At the DD-PBE0 on HSE06 geometries level, C on O's site next to interstitial H in monoclinic ZrO2 (P21/c) (charge 0, spin 1/2, on the O site with 3 Zr at a mean 2.09 Å, about C1 symmetry, nucleus: Zr with 6 O at 2.10 to 2.24 Å, 1 C at 2.21 Å and 1 H at 2.25 Å, 2.21 Å from the atom with the most spin) (remark: this charge is never the stable one; the sign means little, as η is near 1) shows a CQ(⁹¹Zr) of 20.0 MHz. According to r2SCAN on HSE06 geometries, a nitrogen dopant on an oxygen site in zircon-type ZrSiO4 (charge 0, spin 1/2, about Cs symmetry, nucleus: Zr with 7 O at 2.12 to 2.30 Å and 1 N at 2.19 Å, 2.19 Å from the atom with the most spin) has a CQ(⁹¹Zr) of -28.3 MHz and an atomic spin population (Voronoi partitioning) of -0.006 electrons.